First-principles data

formula & case & method & remark & result \\
\hline
silicon-doped InSb (F-43m) with a dopant concentration of 9.0×10²⁰ atoms/cm³ (6.25% of the indium replaced) & periodic array of neutral dopants, at the undoped r2SCAN+rVV10 lattice, no spin-orbit coupling & TASK on r²SCAN geometries & not checked against measurements & free-electron count per dopant 1 \\
Cl_O-doped Zn2SnO4 (P4122) at 6.25% site fraction, 3.1×10²¹ Cl/cm³ & periodic array of neutral dopants, site beside 3 Zn and 1 Sn, at the undoped r2SCAN lattice, no spin-orbit coupling & HSE06 on r²SCAN geometries & not checked against measurements & free-electron count per dopant 1; calculated band gap Eg of the undoped host 3.228 eV \\
selenium-doped GaP (F-43m) with a dopant concentration of 3.9×10²⁰ atoms/cm³ (1.56% of the phosphorus replaced) & periodic array of neutral dopants, at the undoped r2SCAN lattice, no spin-orbit coupling & TASK on r²SCAN geometries & not checked against measurements & free-electron count per dopant 1 \\
zirconium-doped Zn2SnO4 (P4122) with Zr substituting on 3.12% of Zn sites (7.7×10²⁰ cm⁻³) & periodic array of neutral dopants, site beside 6 O, at the undoped r2SCAN lattice, site symmetry 2, no spin-orbit coupling & TASK on r²SCAN geometries & not checked against measurements; another form is close in energy, and other methods may prefer it & free-electron count per dopant 2 \\
Sn-doped AlP (F-43m, 6.25% of Al sites substituted, 1.5×10²¹ cm⁻³) & periodic array of neutral dopants, at the undoped r2SCAN lattice, no spin-orbit coupling & HSE06 on r²SCAN geometries & not checked against measurements & free-electron count per dopant 1; calculated band gap Eg of the undoped host 2.284 eV \\
AlAs (F-43m) with Se on 6.25% of the As sites (1.4×10²¹ cm⁻³) & periodic array of neutral dopants, at the undoped r2SCAN lattice, no spin-orbit coupling & r²SCAN & not checked against measurements & free-electron count per dopant 1 \\
MgZnO2:Al (Pmc2₁, No. 26) with Al substituting for 3.12% of the Mg (6.6×10²⁰ cm⁻³) & ordered alloy, periodic array of neutral dopants, at the undoped r2SCAN lattice, no spin-orbit coupling & TASK on r²SCAN geometries & not checked against measurements & free-electron count per dopant 1 \\
MgZnO2:In (Pmc2₁, No. 26) with In substituting for 3.12% of the Zn (6.6×10²⁰ cm⁻³) & ordered alloy, periodic array of neutral dopants, at the undoped r2SCAN lattice, no spin-orbit coupling & LAK on r²SCAN geometries & not checked against measurements & free-electron count per dopant 1 \\